According to PET-OMat-S (machine-learned potential), Al<sub>4</sub>GaFe<sub>7</sub>(10-10) (P-3m1, No. 164) (film thickness 3.5 Å) has a surface energy σ of 2.13 J m-2.
At the DFT-r2SCAN level, Rh<sub>3</sub>MgCa<sub>2</sub>(10-10) (P6<sub>3</sub>/mmc, No. 194) (film thickness 14.2 Å) shows a surface energy σ of 1.28 J m-2.
At the r2SCAN+D3(BJ) level, Pt<sub>2</sub>IrY<sub>3</sub>Mg<sub>3</sub>(10-10) (P-62m, No. 189) (film thickness 6.3 Å) shows a surface energy σ of 1.50 J m-2.
At the DFT-HSE06 level, the (11-20) surface of CaCu2S2 (P-3m1) (7.7 Å film) shows a surface energy σ of 0.60 J m-2.
According to mBEEF, the (101) surface of PtPd2Al (I4/mcm) (4.4 Å film) (remark: doubtful: it includes the strain energy of another functional's geometry) has a surface energy σ of 1.57 J m-2.
According to DFT-PBEsol, Ga<sub>2</sub>ZrSc<sub>2</sub>(100) (P4/mbm, No. 127) (film thickness 11.4 Å) has a surface energy σ of 1.75 J m-2.
At the DFT-HSE06 level, Fr<sub>2</sub>HCl(10-10) (R-3m, No. 166) (film thickness 8.2 Å) shows a surface energy σ of 0.19 J m-2.
According to DFT-PBEsol, Sn<sub>2</sub>CaTe<sub>3</sub>(10-10) (P-3m1, No. 164) (film thickness 3.9 Å) has a surface energy σ of 0.46 J m-2.
At the DFT-r2SCAN level, the (010) surface of AuAl (Pnma) (7.0 Å film) shows a surface energy σ of 1.18 J m-2.
According to r2SCAN+SOC, Mo<sub>3</sub>Hf<sub>2</sub>Si<sub>4</sub>(010) (P2<sub>1</sub>/c, No. 14) (film thickness 6.7 Å) (remark: doubtful: it includes the strain energy of another functional's geometry) has a surface energy σ of 2.38 J m-2.
At the HSE12 level, the (110) surface of Sc4PdGa3 (P4/mmm) (9.4 Å film) (remark: doubtful: it includes the strain energy of another functional's geometry) shows a surface energy σ of 1.30 J m-2.
At the DFT-r2SCAN level, Cu<sub>2</sub>GeSSe<sub>2</sub>(100) (Cmc2<sub>1</sub>, No. 36) (film thickness 11.5 Å) shows a surface energy σ of 0.21 J m-2.
According to PET-OMat-S (machine-learned potential), GaCa<sub>2</sub>Sr(110) (P4/mmm, No. 123) (film thickness 10.6 Å) has a surface energy σ of 0.39 J m-2.
At the DFT-r2SCAN level, GaInS<sub>2</sub>(010) (P2<sub>1</sub>/m, No. 11) (film thickness 11.0 Å) shows a surface energy σ of 0.28 J m-2.
At the MS2 level, Ag<sub>2</sub>CaS<sub>2</sub>(10-11) (P-3m1, No. 164) (film thickness 9.5 Å) (remark: doubtful: it includes the strain energy of another functional's geometry) shows a surface energy σ of 0.36 J m-2.
According to WC, Al<sub>6</sub>Ti(100) (C2/m, No. 12) (film thickness 4.7 Å) (remark: doubtful: it includes the strain energy of another functional's geometry) has a surface energy σ of 1.11 J m-2.
According to HSEsol+SOC, the (110) surface of V2Ir3Al (P4/mmm) (5.9 Å film) (remark: doubtful: it includes the strain energy of another functional's geometry) has a surface energy σ of 3.17 J m-2.
At the DFT-PBEsol level, the (110) surface of CoPtCuAl5 (P4mm) (4.0 Å film) shows a surface energy σ of 1.56 J m-2.
According to DFT-HSE06, Mg<sub>2</sub>SeTe(11-20) (R3m, No. 160) (film thickness 6.6 Å) has a surface energy σ of 0.40 J m-2.
At the DFT (LDA) level, SnZnAsSb(010) (Cc, No. 9) (film thickness 4.3 Å) (remark: doubtful: it includes the strain energy of another functional's geometry) shows a surface energy σ of 0.61 J m-2.
At the HSEsol level, CoTiSi<sub>4</sub>(11-20) (R-3m, No. 166) (film thickness 5.4 Å) (remark: doubtful: it includes the strain energy of another functional's geometry) shows a surface energy σ of 2.07 J m-2.
At the DFT-r2SCAN level, Ni<sub>5</sub>Mo(100) (Cmmm, No. 65) (film thickness 3.6 Å) shows a surface energy σ of 2.64 J m-2.
At the AM05 level, ZnLaSi(11-20) (P-6m2, No. 187) (film thickness 4.2 Å) (remark: doubtful: it includes the strain energy of another functional's geometry) shows a surface energy σ of 1.42 J m-2.
At the OFR2 level, Pt<sub>4</sub>Ru<sub>5</sub>(110) (I4/mmm, No. 139) (film thickness 11.5 Å) (remark: doubtful: it includes the strain energy of another functional's geometry) shows a surface energy σ of 2.37 J m-2.
At the DFT-PBEsol level, FeTiSi(010) (Pnma, No. 62) (film thickness 9.7 Å) shows a surface energy σ of 2.93 J m-2.
According to DFT-r2SCAN, In<sub>4</sub>AuTi<sub>5</sub>(101) (P4/mmm, No. 123) (film thickness 11.7 Å) has a surface energy σ of 1.66 J m-2.
At the HISS level, Sc<sub>2</sub>N(11-20) (P6<sub>3</sub>mc, No. 186) (film thickness 4.8 Å) (remark: doubtful: it includes the strain energy of another functional's geometry) shows a surface energy σ of 1.76 J m-2.
According to DFT-PBEsol, HgC<sub>4</sub>N<sub>2</sub>H<sub>4</sub>Br<sub>2</sub>(100) (C2/m, No. 12) (film thickness 11.9 Å) has a surface energy σ of 0.05 J m-2.
At the r2SCAN+SOC level, the (110) surface of HfPt2Au (P4/mmm) (4.9 Å film) shows a surface energy σ of 1.38 J m-2.
According to SevenNet-0 (machine-learned potential), BiTi<sub>2</sub>Hf<sub>2</sub>Sb(100) (I4mm, No. 107) (film thickness 7.9 Å) has a surface energy σ of 1.26 J m-2.
At the DFT-r2SCAN level, InLaOSe<sub>2</sub>(100) (P4/nmm, No. 129) (film thickness 4.1 Å) shows a surface energy σ of 0.38 J m-2.
At the DFT-PBEsol level, NaKPH(11-20) (P3m1, No. 156) (film thickness 7.4 Å) shows a surface energy σ of 0.38 J m-2.